[r2SCAN with spin–orbit coupling] C₁₂H₁₃N₅O₂S [No. 2]: r²SCAN energy gap with spin-orbit interaction = 3.19 eV